Calculated properties

According to PBEsol, ScRh2NiB [P4/mmm] (-1.5% biaxial strain in the (110) plane) has an atomic volume of 12.6 Å^3/atom.

According to TM, hexagonal Y2AgAuTe [P-6m2, #187] (at 3 GPa) has a D(E) averaged from about 0.2 eV below to about 0.2 eV above EF of 1.022 states/eV per atom.

According to PBEsol, RbOsF6 [R-3m] (remark: doubtful) has a hole effective mass mh* harmonically averaged over directions of 7.299 mₑ.

According to r2SCAN, BaFe2PAs [I4mm] (+1.5% uniaxial strain along [100]) (remark: without LO-TO splitting) has an ω_max(Γ) of 417 cm-1.

According to HISS, monoclinic HfVSi2O7 [C2, #5] (at 1.5 GPa) has an atomic volume of 11.5 Å^3/atom.

According to r2SCAN, rhombohedral B5PAs3Sb [R3m, #160] has an E_f of -0.02 eV atom⁻¹.

Experiment gives SrCl2 (Fm-3m) a band gap of 7.5 eV. At the LDA level, fluorite-type strontium chloride [Fm-3m, #225] shows a calculated bandgap of 4.89 eV.

According to PET-MAD-S 1.6 (machine-learned potential), monoclinic Ag4AuSn [C2, #5] (remark: without LO-TO splitting) has an ω_max(Γ) of 151 cm-1.

According to LDA, orthorhombic Hf2NbIn [Cmmm, #65] has a D(E) averaged from about 0.4 eV below to about 0.4 eV above EF of 1.007 states/eV per atom.

According to rVV10, monoclinic Bi2Te3 (bismuth telluride) [C2/m, #12] has a highest phonon frequency at q = 0 for the cell used in the calculation of 132.9 cm-1.

At the PBEsol level, tetragonal AgYSn2 [P4/mmm, #123] (on the lattice of MgYSn2) (remark: doubtful) shows a ⟨vF⟩ of 6.384 10⁵ m/s.

At the OFR2 level, orthorhombic Zr3Nb3Ir2 [Pmm2, #25] (on the lattice of Ti3Nb3Ir2) shows a D(E) averaged from about 0.2 eV below to about 0.2 eV above EF of 0.742 states/eV per atom.

According to HSE06, trigonal ZrSi2C3 [P3m1, #156] has a calculated bandgap of 1.38 eV.

According to r2SCAN, HfPd6Zn [P4/mmm] has a lowest optical-branch frequency at the BZ center (negative for an imaginary mode) of 98.14 cm-1.

According to rVV10, monoclinic ScSb3Se4Te2 [Cm, #8] has an atomic volume of 29.8 Å^3/atom.

At the HSE06 level, Ga4AlP3Sb2 [R3m] shows an electron band mass of 0.17 mₑ.

According to HSE06, tetragonal Mg2Zr2Zn [I4/mmm, #139] has an atomic volume of 20.7 Å^3/atom.

According to PBEsol, Ti3NbMoAl [I4/mmm] has a D(E) averaged from about 0.4 eV below to about 0.4 eV above EF of 1.219 states/eV per atom, a G_VRH of 42.45 GPa, a Hill-averaged Young's modulus of 115.8 GPa, a stiffness matrix element C11 of 222.7 GPa, a stiffness matrix element C12 of 99.18 GPa and a stiffness matrix element C13 of 108.4 GPa.

At the LDA level, trigonal VTe2 (vanadium ditelluride) [P-3m1, #164] (remark: doubtful) shows an E_f of -0.33 eV atom⁻¹.

At the LDA level, rhombohedral CaIn2SnO6 [R3, #146] (+1.5% biaxial strain in the (10-10) plane) shows an atomic volume of 13.0 Å^3/atom.

According to PBEsol, tetragonal Ti2Pt2InBi [I-42d, #122] (remark: doubtful) has an electron band mass of 0.66 mₑ.

According to PBEsol, hexagonal NaAlAsH [P63mc, #186] (at 3 GPa) (remark: without LO-TO splitting) has an ω_max(Γ) of 1660 cm-1.

According to SevenNet-l3i5 (machine-learned potential), trigonal Al2BP3 [P3m1, #156] (-1.5% biaxial strain in the (0001) plane) has an atomic volume of 17.0 Å^3/atom.

At the MS-PBEl level, GaSiO3 [P-31m] shows a calculated bandgap of 3.82 eV.